First-principles data

NbW₄Mo in C2/m, ε = +3% along [010], all other strain components zero by MACE-MPA-0 (machine-learned potential) (remark: without LO-TO splitting) => maximum zone-center phonon frequency (no LO-TO splitting) 241 cm⁻¹
RbPSSe2 in Immm by HSE06 => formation energy -0.66 eV atom⁻¹
Hg₄SSeTe₂ in R3m by PBEsol => formation energy -0.15 eV atom⁻¹
rock-salt CaO by LDA => calculated band gap 3.45 eV [measured: band gap = 6.9 eV (direct, optical)]
VPdGa2 in P4/mmm by PET-OMat-S (machine-learned potential) => formation energy -0.35 eV atom⁻¹
delta-Pd₂Al₃, under 1.5 GPa by PET-OMAD-S (machine-learned potential) => minimum optical phonon frequency ω_min at the Γ point (imaginary modes negative) 149.1 cm⁻¹
Na₂TaNbO₆ in Imm2 by r2SCAN => atomic volume 12.4 Å³ per atom
Ni₆Ga₄AlSn in I4/mmm by MACE-MPA-0 (machine-learned potential) => G_VRH 27.67 GPa, Hill-averaged Young's modulus 78.15 GPa, elastic stiffness coefficient c11 214.7 GPa, elastic stiffness coefficient c12 90.15 GPa, elastic stiffness coefficient c13 142.5 GPa, elastic stiffness coefficient c33 155.6 GPa